First-principles data

1. rhombohedral CoAgO2(11-20) (R-3m), film thickness 7.1 Å: DFT-PBEsol surface energy 1.54 J m-2
2. orthorhombic CoRhV2Ge2(1 0 0) (Pmn21), film thickness 7.4 Å: DFT-PBEsol average nearest-neighbour interatomic distance 2.320 Å, film thickness t from the outermost nuclear positions 6.571 Å, shortest interatomic distance d_min 2.242 Å